With PBE, we obtain for the Li2ScBiS4(010) surface in C2/m (7.6 Å film) an EA of 3.22 eV.
With HSE06@PBE, we obtain for the calcium nitride chloride(11-20) surface in P-3m1 (7.2 Å film) an EA of 1.54 eV.
With WC, we obtain for a two-dimensional crystal of α-stannous oxide in P4/nmm (2 layers) an EA of 3.50 eV. As measured, SnO (P4/nmm) has an electron affinity of 3.8 eV (printed film about 4 nm thick, UPS).
Calculations on a two-dimensional crystal of silver(I) nitrite in Imm2 (3 layers) with LDA yield an EA of 5.91 eV.
With r2SCAN, we obtain for the Al3PAs2(100) surface in I-4m2 (4.0 Å film) an EA of 3.60 eV.
With PBEsol, we obtain for the InGaAlP3(11-20) surface in P3m1 (4.0 Å film) an EA of 3.79 eV.
Calculations on the wurtzite mercuric telluride(10-10) surface in P6_3mc (8.0 Å film) with PBEsol yield an EA of 4.21 eV. In experiments on HgTe (F-43m), the electron affinity is 5.5 eV.
Calculations on a sheet of Mo2SSe3 in P2/m (1 layer) with PBE+D3(BJ) (remark: doubtful) yield an EA of 4.00 eV.
With revPBE+D3(BJ), we obtain for a sheet of SnGeS2Se2 in Pm (1 layer) (remark: doubtful) an EA of 5.30 eV.
With PBE0@PBE, we obtain for the GeSiN2O(100) surface in P2_1 (14.5 Å film) an EA of 3.02 eV.
With HSE06@PBE, we obtain for the (11-20) surface of Rb2PtC2 in P-3m1 (8.2 Å film) an EA of 1.76 eV.
With PBE+D3(BJ), we obtain for a two-dimensional crystal of In3AlGa2S3Se3 in Cm (3 layers) (remark: doubtful) an EA of 4.28 eV.
With LDA, we obtain for the magnesium germanium nitride(11-20) surface in R3m (8.0 Å film) an EA of 4.54 eV.
With PBE+D3(BJ), we obtain for the InGa2Sb3(010) surface in Imm2 (20.2 Å film) an EA of 4.19 eV.
Calculations on the YSeH(11-20) surface in P-6m2 (7.6 Å film) with LAK yield an EA of 3.13 eV.
Calculations on the (100) surface of In3P2Sb in I-4m2 (8.6 Å film) with LDA yield an EA of 4.29 eV.
With HSE06@PBE, we obtain for the (100) surface of GaAlS3 in C2/m (22.7 Å film) an EA of 5.00 eV.
With PBE, we obtain for the ordered SrZr0.5Ti0.5O3(100) surface in I4/m (8.5 Å film) an EA of 3.08 eV.
Calculations on the GaAlNAs(11-20) surface in P3m1 (3.6 Å film) with PBEsol yield an EA of 3.27 eV.
With PBEsol, we obtain for the (110) surface of zinc-blende BP in F-43m (14.4 Å film) an EA of 5.22 eV.
With PBE+D3(BJ), we obtain for a two-dimensional crystal of diarsenic trisulfide in P-1 (2 layers) an EA of 3.61 eV.
Calculations on the pyrite-type zinc diselenide(110) surface in Pa-3 (8.8 Å film) with PBE yield an EA of 4.23 eV.
Calculations on a thin (10-10)-oriented layer of zinc(II) oxide (about 11 Å thick, with Mg for the outermost Zn) with optB88-vdW yield an EA of 3.90 eV.
With PBE+D3(BJ), we obtain for the ordered Ga0.6Al0.4P0.2As0.8(11-20) surface in R3m (8.1 Å film) an EA of 3.93 eV.
With HSE06, we obtain for the Cd2AsCl(11-20) surface in P3m1 (4.5 Å film) an EA of 3.42 eV.
Calculations on a two-dimensional crystal of ordered Sb2Se1.5S1.5 with HSE06 (remark: doubtful) yield an EA of 4.20 eV.
With LDA, we obtain for a two-dimensional crystal of MgPbO2 in P4mm (2 layers) (remark: doubtful) an EA of 2.85 eV.
Calculations on a sheet of WSSe in P-3m1 (4 layers) with HSEsol yield an EA of 4.31 eV.
Calculations on the ordered Ga0.5Al0.5P0.75As0.25(11-20) surface in R3m (3.9 Å film) with LDA yield an EA of 3.93 eV.
With PBE, we obtain for the (110) surface of Cd2V2O7 in C2/m (5.5 Å film) an EA of 4.70 eV.
With PBE+D3(BJ), we obtain for a two-dimensional crystal of BiSbSeTe2 in C2/m (1 layer) an EA of 4.33 eV.
Calculations on the (110) surface plane of thortveitite (scandium pyrosilicate) in C2/m (5.1 Å film) with PBE yield an EA of 3.40 eV.